Calculated properties

| Crystal | Space group | System | observed | Functional | Remark | Result |
|---|---|---|---|---|---|---|
| hexagonal VCrIr$_{3}$Fe$_{3}$ | #187 | - | - | DFT (r2SCAN) | doubtful; without LO-TO splitting | highest phonon wavenumber at q = 0 (without LO–TO splitting) 251 cm⁻¹ |
| rhombohedral MoPd$_{3}$ | #166 | strained +2.25% in shear between [1$\bar{1}$00] and [11$\bar{2}$0] | - | EAM (force field) | - | strain-induced change in total energy 1.009 meV/atom; stress in shear 0.932 GPa |
| Nb2O5 | C2/m | +1.6% uniaxial strain along [100], other dimensions held | unstrained Nb2O5 (amorphous): static permittivity = 41.4 (ac value) | SOGGA11 | doubtful: it relaxed to a cell whose proportions differ from the given one's by over 8% | static k value 178 |
| Tl2CdZnF6 | P4/mmm | - | - | B3PW91 | - | calculated direct band gap 5.535 eV |
| orthorhombic In$_{3}$BSbAs$_{3}$ | #38 | - | - | PET-OMat-S (machine-learned potential) | - | θ$_{D}$ from elastic constants 253.8 K |
| orthorhombic TaMoAs$_{2}$ | #44 | - | - | PET-OMAD-S (machine-learned potential) | - | formation energy from the elements -0.4 eV atom⁻¹ |
| orthorhombic Ta$_{3}$Al$_{5}$ | #65 | - | - | SevenNet-0 (machine-learned potential) | - | lowest zone-center optical phonon frequency (negative if imaginary) 69.88 cm⁻¹ |
| trigonal Cd$_{3}$Hg$_{2}$ZnS$_{6}$ | #156 | - | - | PET-OMAD-S (machine-learned potential) | - | elastic modulus C$_{44}$ 14.26 GPa; ν$_{VRH}$ 0.376; longitudinal sound velocity v$_{l}$ (polycrystalline) 3.784 km s⁻¹; polycrystalline transverse sound velocity 1.686 km s⁻¹; θ$_{D}$ from elastic constants 196.3 K |
| monoclinic BaCaNi | #11 | - | - | PBEsol+DMFT | - | long-time d-shell moment in the paramagnet (maximum over sites) 0.085 μB; largest instantaneous d-shell moment m$_{inst}$ 0.887 μB; quasi-particle mass in units of the bare band mass 1.151 |
| LaAuZn2Ga | I4mm | - | - | MACE-MPA-0 (machine-learned potential) | - | lowest zone-center optical phonon frequency (negative if imaginary) 48.89 cm⁻¹ |
| orthorhombic CsCuSe | #63 | uniaxially strained by +1.2% along [100] | - | hybrid DFT (HSE06) | - | calculated direct band gap 2.755 eV; strain-induced change in total energy 0.268 meV/atom; uniaxial stress (tension positive) 0.191 GPa |
| orthorhombic Na$_{2}$V$_{2}$Br$_{5}$Cl | #38 | - | - | vdW-DF2 | not the ground state | magnetic moment per atom 0.6 μB per atom |
| tetragonal GaAl$_{6}$As$_{7}$ | #119 | - | - | PET-OMat-S (machine-learned potential) | - | formation energy from the elements -0.5 eV atom⁻¹ |
| cubic CaIr$_{3}$B | #221 | - | - | hybrid DFT (HSE06) | - | calculated band gap 0.0 eV |
| orthorhombic Rb$_{2}$AuCl | #63 | uniaxially strained by -1.2% along [010] | - | PET-OMAD-S (machine-learned potential) | without LO-TO splitting | highest phonon wavenumber at q = 0 (without LO–TO splitting) 151 cm⁻¹ |
| trigonal Cu$_{2}$AuSn$_{2}$ | #156 | - | - | DFT (r2SCAN) | - | near-Fermi-level density of states (DOS, window half-width ≈ 0.2 eV) 0.366 states/eV per atom; polarization-averaged intraband plasma energy 6.768 eV; intraband plasma frequency ω$_{p}$ (E ∥ ab) 7.161 eV; c-axis Drude plasma frequency 5.902 eV; directionally averaged resistivity–mean free path product 10.86 10⁻¹⁶ Ω m²; (ρλ)_ab 10.10 10⁻¹⁶ Ω m² |